How well do first-principles methods describe cubic AlAs?

Static dielectric constant
- calculated, BLYP: 11.7
- calculated, RPBE: 11.5
- calculated, HSE06 hybrid DFT: 10.1
- calculated, r2SCAN meta-GGA: 10.21
- calculated, DFT (PBE): 11.57
- calculated, DFT (PBEsol): 11.54
- calculated, r2SCAN+D3: 10.1
- calculated, r2SCAN+D4: 10.1
- calculated, r2SCAN0: 9.52
- calculated, PBE0: 9.97
- calculated, DFT-LDA: 11.42
- calculated, revPBE+D3: 10.9
- calculated, HSE06+D3: 9.86
- calculated, r2SCAN+rVV10: 10.2
- expt.: 10.1 (zincblende, 298 K)
- expt.: 10.06 (300 K)
- expt.: 10 (zincblende)
- expt.: 10.16 (zincblende)

LO phonon
- calculated, DFT (PBE): 381 cm⁻¹
- calculated, PBE0: 404 cm⁻¹
- calculated, PBE+D3: 394 cm⁻¹
- calculated, r2SCAN meta-GGA: 399 cm⁻¹
- calculated, HSE06 hybrid DFT: 402 cm⁻¹
- calculated, revPBE: 378 cm⁻¹
- calculated, r2SCAN+D4: 403 cm⁻¹
- calculated, B3LYP: 393 cm⁻¹
- calculated, revPBE+D3: 403 cm⁻¹
- calculated, HSEsol: 406 cm⁻¹
- calculated, DFT (PBEsol): 389 cm⁻¹
- calculated, BLYP: 370 cm⁻¹
- calculated, r2SCAN+D3: 404 cm⁻¹
- calculated, DFT-LDA: 395 cm⁻¹
- expt.: 404 cm⁻¹ (298 K, approximate value, Raman scattering)
- expt.: 403.7 cm⁻¹ (cubic, 298 K, Raman scattering)
- expt.: 50 meV, or 403 cm⁻¹ (approximate value)
- expt.: 402 cm⁻¹ (zincblende)

Density
- calculated, r2SCAN meta-GGA: 3.7 g/cm³
- calculated, HSE06 hybrid DFT: 3.69 g/cm³
- calculated, HSEsol: 3.75 g/cm³
- calculated, DFT (PBE): 3.593 g/cm³
- calculated, r2SCAN+rVV10: 3.72 g/cm³
- calculated, r2SCANh: 3.71 g/cm³
- calculated, DFT-LDA: 3.763 g/cm³
- calculated, DFT (PBEsol): 3.691 g/cm³
- calculated, r2SCAN+D4: 3.73 g/cm³
- calculated, HSE06+D3: 3.82 g/cm³
- expt.: 3.76 g/cm³ (zincblende, calculated from lattice parameter)
- expt.: 3.73 g/cm³ (300 K)